Simulation summary

According to PBEsol, the band of the bend of NH bonded to Al and Si (one mode per cell) at the reacting site after the step N-H* + SiMe3(NMe2) → N-SiMe3* + HNMe2 on AlN(101̄0) slab with a single H adsorbed on every top-layer N and a single NH₂ on every top-layer Al (0.9 nm² supercell) (remark: the product may have lower forms) has a harmonic frequency ω of 1157 cm-1.

According to r2SCAN, a defect pair of a N-on-P substitution and an O-on-P substitution in zinc blende InP (charge -1, C1 but nearly Cs symmetry, local vibrational mode: the 5th highest of 5) has a harmonic frequency ω of 362 cm-1 and a harmonic wavenumber after ¹⁴N → ¹⁵N isotopic substitution at the defect N atom of 353 cm-1.

At the PBEsol level, the band of the Si-O stretch of OH bonded to Si (the lower in wavenumber of 2 such; 2 modes per cell) at the reacting site after the step O-Ru(C5H5)* + HCOOH → O-Ru(O2CH)* + CpH (earlier: RuCp2 binds at O-H and loses Cp as CpH) on α-cristobalite SiO2(101) with 4.9 single silanols per nm² (1.6 nm² cell) (remark: such values missed their lab check in r2SCAN+rVV10; the product may have lower forms) shows an intensity-weighted mean harmonic frequency of 899 cm-1.

According to r²SCAN+rVV10, the band of the C-H stretch of CH3 bonded to N (the higher in wavenumber of 2 such; 2 modes per cell) at the reacting site after the step SiMe3* → SiMe2* + Me* (earlier: SiMe3(NMe2) dissociates at its bond to NMe2) on bare Ir(111) surface (1.0 nm² supercell) (remark: such values missed their lab check in r2SCAN+rVV10; the product may have lower forms) has an intensity-weighted mean harmonic frequency of 3010 cm-1, an anharmonic wavenumber estimated from a Morse potential of 2844 cm-1 and a ν̃_harm with H replaced by ²H of 2204 cm-1.

At the rev-vdW-DF2 level, the band of the symmetric Ru-N stretch of NH bonded to three Ru (one mode per cell) at the reacting site after the step NH2* → NH* + H* (earlier: NH2 is adsorbed alone) on bare Ru(0001) (1.0 nm² cell) (remark: such values missed their lab check in r2SCAN+rVV10; the product may have lower forms) shows a harmonic frequency ω of 566 cm-1.

According to PBEsol, the band of the antisymmetric deformation of CH3 bonded to N (the lower in wavenumber of 2 such; 2 modes per cell) at the reacting site before the step NMe2* + H* → HNMe2 (earlier: HNMe2 dissociates at a bond to H) on bare Rh(111) surface (1.0 nm² supercell) (remark: such values missed their lab check in r2SCAN+rVV10) has an intensity-weighted mean harmonic frequency of 1304 cm-1.

According to r2SCAN, a defect pair of a Cl-on-Te substitution and a P-on-Te substitution in zinc blende CdTe in F4̄3m, #216 (charge 0, Cs symmetry, local vibrational mode: the 3rd highest of 4, mainly a stretch of Cd-P) has a harmonic frequency ω of 284 cm-1 and a harmonic frequency calculated in the 64-atom host supercell with one k-point of 284 cm-1.

According to PBEsol, N on S's site next to N on S's site in 2H-WS2 in P63/mmc (2H polytype, at the measured lattice, charge 0, Cs symmetry, local vibrational mode: the highest of 8, shared by the defect's N and N) has a harmonic frequency ω of 616 cm-1.

At the rev-vdW-DF2 level, the band of the twist of BH2 bonded to Ge and Si (mixed with the Ge-B stretch of BH2 bonded to Ge and Si; one mode per cell) at the reacting site after the step BH3(g) + H* → BH2* + H2(g) (at a surface Ge atom next to Si) on H:Si(001)-2×1 (2.4 nm² supercell) (remark: the product may have lower forms) shows a harmonic frequency ω of 568 cm-1.

According to PBEsol at r²SCAN's lattice, a defect pair of an Al-on-Ge substitution and a H interstitial in alpha-quartz GeO₂ in P3₁21, #152 (charge 0, C1 symmetry, local vibrational mode: the 2nd highest of 6, a bend or wag of H across its bond to O) has a harmonic frequency ω of 1182 cm-1.

At the r²SCAN+rVV10 level, the band of the C-C stretch of CH3 bonded to C (2 modes per cell) at the reacting site after the step O-H* + GaEt3 → O-GaEt2* + C2H6 on hydroxylated monoclinic HfO2(-111), with 2.3 terminal OH and 2.3 bridging OH per nm² (1.3 nm² cell) (remark: such values missed their lab check in r2SCAN+rVV10; the product may have lower forms) shows an intensity-weighted mean harmonic frequency of 1023 cm-1 and a ν̃_harm with H replaced by ²H of 884 cm-1.

At the rev-vdW-DF2 level, the band of the antisymmetric C-H stretch of CH3 bonded to Sn (4 modes per cell) at the reacting site after the step O-SnMe3* + H2O → O-SnMe2(OH)* + CH4 (earlier: SnMe4 binds at O-H and loses Me as CH4) on amorphous InGaZnO₄ with a surface OH density of 6.9 nm⁻² (1.2 nm² supercell) (remark: such values missed their lab check in r2SCAN+rVV10; one small patch, and a learned potential made the glass; the product may have lower forms) shows an intensity-weighted mean harmonic frequency of 3056 cm-1.

At the rev-vdW-DF2 level, the band of the antisymmetric Si-C stretch of CH3 bonded to Si (mixed with the rock of CH3 bonded to Si; 2 modes per cell) at the reacting site after the step O-H* + SiMe3(NMe2) → O-SiMe3* + HNMe2 on hydroxylated wurtzite ZnO(0001) (5.6 bridging OH/nm²) (1.1 nm² supercell) (remark: such values missed their lab check in r2SCAN+rVV10; the slab has an unscreened polarization field; the product may have lower forms) shows an intensity-weighted mean harmonic frequency of 649 cm-1.

At the RPBE at r²SCAN's lattice level, Mg on B's site next to interstitial H in BN in F-43m (charge 0, nearly C3v symmetry, local vibrational mode: the only one, mainly a stretch of N-H) shows a harmonic frequency ω of 3475 cm-1.

According to RPBE at r²SCAN's lattice, a defect pair of a Na-on-Ca substitution and a H interstitial in fluorite CaF₂ (charge 0, C2v symmetry, local vibrational mode: the 2nd highest of 4, a bend or wag of H across its bonds to F and F) has a harmonic frequency ω of 1503 cm-1.

According to r²SCAN+rVV10, the band of the rock of CH3 bonded to C (mixed with the symmetric N-C stretch of CH bonded to two C and N; the 5th highest in wavenumber of 8 such; one mode per cell) at the reacting site after the step SiH3(NiPr2) → SiH3* + NiPr2* on bare Mo(110) surface (1.1 nm² supercell) (remark: such values missed their lab check in r2SCAN+rVV10; the product may have lower forms) has a harmonic frequency ω of 655 cm-1 and a ν̃_harm with H replaced by ²H of 545 cm-1.

At the rev-vdW-DF2 level, the band of the antisymmetric C-H stretch of CH3 bonded to C (2 modes per cell) at the reacting site after the step N-H* + Ru(EtCp)(dmpd) → N-Ru(EtCp)* + Hdmpd (dmpd = 2,4-dimethylpentadienyl) on β-Si3N4(0001) with 6.0 NH2 and 6.0 NH per nm² (1.5 nm² cell) (remark: such values missed their lab check in r2SCAN+rVV10; the product may have lower forms) shows an intensity-weighted mean harmonic frequency of 3001 cm-1.

According to r2SCAN, a defect pair of a vanadium-on-Si substitution and a C interstitial in 4H-SiC (4H polytype, charge +3, Cs symmetry, local vibrational mode: the 3rd highest of 4, mostly of atoms other than the defect's C, in a phonon gap) (remark: its lab check passed, but had no case like this) has a harmonic frequency ω of 677 cm-1, a harmonic wavenumber ν̃ with the defect's carbon-12 atom replaced by carbon-13 of 676 cm-1 and a wavenumber ν̃ in the harmonic approximation (C-13 replacing one C-12 atom 1.41 Å away from the defect's C) of 663 cm-1.

According to r2SCAN, a defect pair of a F-on-O substitution and a P-on-Si substitution in zircon (ZrSiO₄) (charge 0, Cs symmetry, local vibrational mode: the only one, mostly of atoms other than the defect's P and F, in a phonon gap) (remark: its lab check passed, but had no case like this) has a harmonic frequency ω of 832 cm-1.

At the PBEsol level, the band of the bend of OH bonded to two La (the highest in wavenumber of 3 such; one mode per cell) at the reacting site before the step O-H* + HfCl4 → O-HfCl3* + HCl on hydroxylated hexagonal La₂O₃(0001) at a coverage of 10.0 OH per nm² (1.2 nm² supercell) (remark: such values missed their lab check in r2SCAN+rVV10; one of several forms of this termination) shows a harmonic frequency ω of 800 cm-1.

At the HSE06 at r²SCAN's lattice level, a defect pair of a B-on-Be substitution and a H interstitial in wurtzite BeO in P6₃mc, #186 (charge -4, C1 symmetry, local vibrational mode: the 2nd highest of 2, a bend or wag of H across its bond to B) (remark: the structure may be metastable in r2SCAN) shows a harmonic frequency ω of 1218 cm-1.

According to RPBE at r²SCAN's lattice, a defect pair of an Al-on-Y substitution and an O vacancy defect in C-type Y₂O₃ (charge 0, C1 symmetry, local vibrational mode: the only one found about its light atoms, mostly of atoms other than the defect's Al) (remark: its lab check passed, but had no case like this; may lie within the host's longitudinal optical band) has a harmonic frequency ω of 609 cm-1.

According to HSE06 at r²SCAN's lattice, C on As's site next to S on As's site in zinc-blende GaAs in F-43m (charge 0, Cs symmetry, local vibrational mode: the 3rd highest of 3, mainly a stretch of Ga-C) has a harmonic frequency calculated in the 64-atom host supercell with one k-point of 551 cm-1.

At the PBEsol at r²SCAN's lattice level, an O-on-Sb substitution in zinc blende GaSb in F4̄3m, #216 (charge +1, C3v symmetry, local vibrational mode: the 2nd highest of 3) shows a harmonic frequency calculated in the 64-atom host supercell with one k-point of 252 cm-1.

At the RPBE at r²SCAN's lattice level, a defect pair of a Li-on-Mg substitution and a H interstitial in cubic MgO in Fm3̄m, #225 (charge 0, Cs symmetry, local vibrational mode: the 2nd highest of 2, a bend or wag of H across its bond to O) shows a harmonic frequency ω of 1265 cm-1.

According to r²SCAN+rVV10, the band of the symmetric W-O stretch of O bonded to C and two W (one mode per cell) at the reacting site after the step Ru(dmbd)(CO)3 → Ru(dmbd)(CO)2* + CO* (dmbd = 2,3-dimethylbutadiene) on bare W(110) surface (1.1 nm² supercell) (remark: such values missed their lab check in r2SCAN+rVV10; the product may have lower forms) has a harmonic frequency ω of 413 cm-1 and a ν̃_harm with H replaced by ²H of 415 cm-1.

At the r2SCAN level, a defect pair of an O-on-As substitution and a H interstitial in cubic AlAs (charge +2, Cs symmetry, local vibrational mode: the 3rd highest of 7, a bend or wag of H across its bond to O) shows a harmonic frequency ω of 573 cm-1, a harmonic frequency calculated in the 64-atom host supercell with one k-point of 565 cm-1 and an ω_harm (¹⁶O→¹⁸O at defect O) of 568 cm-1.

According to PBEsol, a defect pair of an O-on-Se substitution and a Ta-on-W substitution in 2H-WSe₂ in P6₃/mmc, #194 (2H polytype, at the measured lattice, charge -1, Cs symmetry, local vibrational mode: the 2nd highest of 4) has a harmonic frequency ω of 485 cm-1.

At the PBEsol level, the band of the skeletal bend at C bonded to Mo and O (mixed with the skeletal bend at Mo bonded to five C and four Cu; the 3rd highest in wavenumber of 3 such; 3 modes per cell) at the reacting site after the step Mo(CO)6 → Mo(CO)5* + CO* on bare Cu(111) surface (0.9 nm² supercell) (remark: such values missed their lab check in r2SCAN+rVV10; the product may have lower forms) shows an intensity-weighted mean harmonic frequency of 353 cm-1.

At the PBEsol at r²SCAN's lattice level, a defect pair of a B-on-Ge substitution and a Sb-on-Si substitution in zinc blende SiGe (an ordered alloy, charge 0, C3v symmetry, local vibrational mode: the 3rd highest of 3, 2-fold degenerate, in a phonon gap) (remark: its lab check passed, but had no case like this) shows a harmonic frequency calculated in the 64-atom host supercell with one k-point of 281 cm-1.

According to r2SCAN, a defect pair of a B-on-Ga substitution and a N interstitial in wurtzite GaN (charge +2, Cs symmetry, local vibrational mode: the 9th highest of 11, in a phonon gap) (remark: its lab check passed, but had no case like this) has a harmonic frequency ω of 436 cm-1, a harmonic wavenumber after ¹⁴N → ¹⁵N isotopic substitution at the defect N atom of 433 cm-1 and an ω_harm (defect B: ¹¹B → ¹⁰B) of 438 cm-1.

According to r2SCAN, a defect pair of substitutional N and substitutional Si in Ge-I (at the measured lattice, charge -1, Cs symmetry, local vibrational mode: the 4th highest of 5) has a harmonic frequency ω of 335 cm-1, a harmonic wavenumber for ²⁸Si → ³⁰Si isotopic substitution at the Si atom of the defect of 329 cm-1 and a harmonic wavenumber after ¹⁴N → ¹⁵N isotopic substitution at the defect N atom of 333 cm-1.